| Formula | Space group | System | Functional | Remark | Result |
|---|---|---|---|---|---|
| H₂ adsorbed on the clean NiAl(110) surface | - | 1.08 intact molecules per nm² | vdW-DF2 | the same calculation in r2SCAN+rVV10 missed its lab check | adsorption energy (negative if bound) -0.04 eV |
| A-type La₂O₃ | - | Al dopant on a La site (Al(La)), charge +1, spin 1/2, about Cs symmetry, nucleus: La with 7 O at 2.35 to 2.77 Å, 4.98 Å from the atom with the most spin, mean of 2 alike | r2SCAN on HSE06 geometries | the isotropic part lacks core polarization | isotropic ¹³⁹La hyperfine coupling a 2.05 MHz; axial ¹³⁹La hyperfine coupling b (A∥ = a + 2b) 1.16 MHz |
| Si(111):H (1 H per top Si) + 3.5 HF/nm² | - | recoil ejection of SiF3 from the surface, recoil group: whole SiF₃, direction: outward normal, surface attachment: 1 Si-Si bond, depth of group's Si below highest atom: 0.93 Å, cell: 1.15 nm², temperature: 0 K | r2SCAN molecular dynamics | this method missed its lab check on differences between elements' cohesive energies; the threshold for a recoil of one of its atoms alone could be quite different | threshold recoil energy 4.48 eV; ratio of the threshold recoil energy to the frozen-atom removal energy 1.41 |
| tetragonal PdSe | P4₂/m, No. 84 | relaxed using the r2SCAN functional | r2SCAN + Boltzmann transport with a constant mean free path | not checked against measurements; its Fermi surface is small, so slight doping could change this greatly; it has a gap, or nearly one, in some functional, so may be no metal | transverse orbital magnetoresistance Δρ/ρ (averaged over three axes, with field times mean free path at 100 T nm) 2.0 %; transverse orbital magnetoresistance Δρ/ρ (averaged over three axes, with field times mean free path at 1000 T nm) 150 %; longitudinal orbital magnetoresistance Δρ/ρ (averaged over three axes, with field times mean free path at 100 T nm) 0.16 %; longitudinal orbital magnetoresistance Δρ/ρ (averaged over three axes, with field times mean free path at 1000 T nm) 3.9 % |
| pristine (101) facet of anatase TiO₂ | - | O atom (bonded to H and C; donating an H bond to O) of intact adsorbed HCOOH, coverage = 0.86/nm2 | PBEsol ΔSCF on r2SCAN+rVV10 geometries | not checked against measurements | core-level O 1s binding-energy shift (relative to O bonded to H and C in gaseous HCOOH) -1.65 eV |
| sinoite (Si₂N₂O) | - | vacancy-B pair (V(N)–B(Si)), charge -1, spin 1/2, about C1 symmetry, nucleus: Si with 1 O at 1.64 Å and 3 N at 1.71 to 1.75 Å, 4.84 Å from the atom with the most spin | DD-PBE0 on HSE06 geometries | this charge is never the stable one; the isotropic part lacks core polarization | isotropic ²⁹Si hyperfine coupling a -25.0 MHz; axial ²⁹Si hyperfine coupling b (A∥ = a + 2b) -1.71 MHz |
| Br-substituted, OH-terminated amorphous InGaZnO₄ (rearranged, 0.9 OH nm⁻² replaced) | - | reaction OH(surface) + HBr(g) → Br(surface) + H2O(g), 1.16 nm² slab cell | HSE06//r2SCAN+rVV10 | not checked against measurements; one patch of a glass that a learned potential made | mean reaction energy (from zero up to this coverage) -1.12 eV |
| the gas-phase dissociative electron attachment e⁻ + GaClI2 → GaI2 + Cl⁻ | - | - | CCSD(T)//ωB97X-D3(BJ) | not checked against measurements | thermochemical threshold energy at 0 K 0.48 eV |